Calculated properties

## amorphous InGaZnO4 (cooled at 3 K/ps), In atom (bonded to 5 O; to 6 O without the defect; 2.57 Å from the defect) at an O vacancy holding two H (charge 0; as two H on metals; the missing O was bonded to 2 In, 1 Ga and 1 Zn; nearest metals Ga at 1.7 Å, Zn at 2.0 Å, In at 2.2 Å, In at 2.6 Å and Zn at 3.3 Å)
r²SCAN results
remark: such values missed their lab check, which had only other elements; a learned potential made the glass
¹¹⁵In NQCC (C_Q): -244 MHz
η (EFG): 0.16

## low-cristobalite SiO2(101) with 4.9 single silanol groups per square nanometre, reaction O-Hf(C5H5)(NMe2)2* + H → O-Hf(C5H5)(NMe2)* + HNMe2 (ligand's removal by a hydrogen atom; following O-H* + HfCp(NMe2)3 → O-Hf(C5H5)(NMe2)2* + HNMe2; the grafted Hf is bonded to one O of the surface), 1.63 nm² surface cell
r2SCAN+rVV10 results
TS distance between the H and N atoms that become bonded: 1.36 Å
transition-state interatomic distance of the Hf–N bond broken in the reaction: 2.18 Å
lower-bound estimate of the transition structure's imaginary frequency: 1088 1/cm